First-principles data

| Crystal | Case | Theory | Mean 2D Young's modulus [N/m] |
|---|---|---|---|
| S₂Zr | atomically thin sheet | GFN1-xTB (tight binding) | 46.36 |